the surface reaction CH3C(C)CC(CH3)CO_ads → CH3C(C)CCCH3_ads + CO_ads over Ru(10-11) was studied in rev-vdW-DF2, where its C–C distance at the transition state (breaking bond) equals 1.67 Å, its transition-state imaginary-mode wavenumber with immobile slab atoms, sign dropped equals 282 cm⁻¹, its Bader charge on the adsorbate in the transition state (net) equals -1.16 e and its ZPVE correction to the forward barrier height equals -0.07 eV.